Compound; System; Functional; Result
Co6 cluster on Co(0001); most stable of the structures adsorbed flat; RPBE; "shortest Co-Co distance within the cluster 2.43 Å; shortest distance to a surface Co atom 2.33 Å; net Bader charge on the cluster 0.09 e; net Hirshfeld spin moment on the cluster 11.7 μB; adhesion energy against the free cluster frozen in this shape (positive if bound) 11.14 eV"
a 6-atom Co cluster on bare GaN(10-10); lowest heaped or upright form; r²SCAN+rVV10; "shortest Co-Co distance within the cluster 2.21 Å; shortest distance to a surface N atom 1.87 Å; net Bader charge on the cluster 1.29 e; net Hirshfeld spin moment on the cluster 13.2 μB; adhesion energy against the free cluster frozen in this shape (positive if bound) 10.21 eV"
Co_2/NiAl(110) (clean surface); most stable of the structures adsorbed flat; r²SCAN+rVV10; "shortest Co-Co distance within the cluster 2.74 Å; shortest distance to a surface Ni atom 2.29 Å; net Bader charge on the cluster -0.59 e; net Hirshfeld spin moment on the cluster 4.0 μB; adhesion energy against the free cluster frozen in this shape (positive if bound) 5.87 eV"
Co_3/TiN(100) (clean surface); most stable of the structures adsorbed flat; r²SCAN+rVV10; "shortest Co-Co distance within the cluster 2.27 Å; shortest distance to a surface N atom 1.84 Å; net Bader charge on the cluster -0.08 e; net Hirshfeld spin moment on the cluster 5.6 μB; adhesion energy against the free cluster frozen in this shape (positive if bound) 5.32 eV"